First-principles data

gaseous BCl2(PH3), name: dichloro(phosphine)boron by binary-encounter-Bethe (BEB) theory on Hartree-Fock orbitals with an ωB97M-V threshold (remark: this method missed its lab check) → maximum total EI cross section 13.0 Å²
gaseous HfI(NMe2), name: (dimethylamido)iodohafnium by binary-encounter-Bethe (BEB) theory on G0W0 levels//ωB97X-D3(BJ) (remark: not checked against measurements) → maximum total EI cross section 20.2 Å², E(σ_max) for electron-impact ionization 60 eV
gaseous CuO2, name: copper dioxide by binary-encounter-Bethe (BEB) theory on G0W0 levels//ωB97X-D3(BJ) (remark: not checked against measurements; a ground state's spin is unsure) → maximum total EI cross section 6.40 Å², E(σ_max) for electron-impact ionization 114 eV
gaseous Ti(NH2)2(NMe2)2, name: diamidobis(dimethylamido)titanium by binary-encounter-Bethe (BEB) theory on G0W0 levels//ωB97X-D3(BJ) (remark: not checked against measurements) → maximum total EI cross section 28.2 Å², E(σ_max) for electron-impact ionization 74 eV
gaseous ZnCl(OH), name: chloro(hydroxo)zinc by binary-encounter-Bethe (BEB) theory on Hartree-Fock orbitals with an ωB97M-V threshold (remark: this method missed its lab check) → maximum total EI cross section 7.43 Å²
gaseous WSF4, name: tetrafluorosulfidotungsten by binary-encounter-Bethe (BEB) theory on G0W0 levels//ωB97X-D3(BJ) (remark: not checked against measurements) → maximum total EI cross section 11.9 Å², E(σ_max) for electron-impact ionization 98 eV
gaseous MoMe(CO), name: carbonyl(methyl)molybdenum by binary-encounter-Bethe (BEB) theory on G0W0 levels//ωB97X-D3(BJ) (remark: not checked against measurements) → maximum total EI cross section 13.2 Å², E(σ_max) for electron-impact ionization 70 eV
gaseous VCpF, name: (cyclopentadienyl)fluorovanadium by binary-encounter-Bethe (BEB) theory on G0W0 levels//ωB97X-D3(BJ) (remark: not checked against measurements) → maximum total EI cross section 16.7 Å², E(σ_max) for electron-impact ionization 80 eV
gaseous Ga(allyl)Me2, name: (allyl)dimethylgallium by binary-encounter-Bethe (BEB) theory on Hartree-Fock orbitals with an ωB97M-V threshold (remark: this method missed its lab check) → maximum total EI cross section 16.4 Å²
gaseous CrH2, name: chromium dihydride by binary-encounter-Bethe (BEB) theory on G0W0 levels//ωB97X-D3(BJ) (remark: not checked against measurements) → maximum total EI cross section 5.48 Å², E(σ_max) for electron-impact ionization 74 eV
gaseous P(OEt)3, name: triethoxyphosphine by binary-encounter-Bethe (BEB) theory on G0W0 levels//ωB97X-D3(BJ) (remark: this method missed its lab check) → maximum total EI cross section 25.9 Å²
gaseous BHF2, name: difluoroborane by binary-encounter-Bethe (BEB) theory on Hartree-Fock orbitals with an ωB97M-V threshold (remark: this method missed its lab check) → maximum total EI cross section 3.69 Å²
gaseous MgCp(NHtBu), name: (tert-butylamido)(cyclopentadienyl)magnesium by binary-encounter-Bethe (BEB) theory on Hartree-Fock orbitals with an ωB97M-V threshold (remark: this method missed its lab check) → maximum total EI cross section 26.6 Å²
gaseous La(iPr-fmd)2, name: bis(N,N'-diisopropylformamidinato)lanthanum by binary-encounter-Bethe (BEB) theory on G0W0 levels//ωB97X-D3(BJ) (remark: not checked against measurements) → maximum total EI cross section 56.7 Å², E(σ_max) for electron-impact ionization 70 eV
gaseous AlMe(tBu), name: (tert-butyl)(methyl)aluminium by binary-encounter-Bethe (BEB) theory on G0W0 levels//ωB97X-D3(BJ) (remark: this method missed its lab check) → maximum total EI cross section 19.2 Å²
gaseous C2F5Cl, name: chloropentafluoroethane by binary-encounter-Bethe (BEB) theory on G0W0 levels//ωB97X-D3(BJ) (remark: this method missed its lab check) → maximum total EI cross section 11.4 Å²